At the r2SCAN level, the Ba2Sr3P3H(0 0 1) surface in #12 (remark: may be polar) shows a surface energy of 0.75 J/m2. At the r2SCAN level, the NiPtO3(11-23) surface in #161 (remark: may be polar) shows a surface energy of 1.69 J/m2. At the r2SCAN level, the (12-32) surface of Pr3Th4N7 in R3 shows a surface energy of 1.13 J/m2. According to r2SCAN, the Hf3MoAl2(01-12) surface in #164 has a surface energy of 2.10 J/m2. At the r2SCAN level, the TaNiGe(1 0 1) surface in #62 (no spin) shows a surface energy of 2.31 J/m2. At the r2SCAN level, the Mn2Ni8Ga3Al2Si(0001) surface in #160 shows a surface energy of 1.76 J/m2. According to r2SCAN, the Nb6InSb(1 1 1) surface in #200 has a surface energy of 2.04 J/m2. At the r2SCAN+rVV10 level, the LiMg2SbP(0 1 0) surface in #4 (remark: perhaps lowered by a distortion) shows a surface energy of 0.65 J/m2.